Simulation summary

ZrSiC2 in R3m | PET-OMat-S (machine-learned potential) (remark: doubtful: the cell is unstable against strain in DFT) | shear modulus (Hill average): 54.07 GPa | Young's modulus (Hill average): 145.1 GPa | elastic constant C11: 262.9 GPa | elastic constant C12: 81.48 GPa | elastic constant C13: 90.28 GPa | elastic constant C33: 335.3 GPa
CuZr in P4/nmm | rVV10 | density of states within about 0.2 eV of the Fermi level: 0.614 states/eV per atom | mean Fermi velocity: 4.734 10⁵ m/s